DFT (r2SCAN) predicts that ZnHgPbTe₃ [I4mm] (P = 1 GPa) has a volume change of -2.075 %. DFT (r2SCAN) gives CoTiGe [P6̄2m] (P = 2.5 GPa) a volume change of -1.373 %.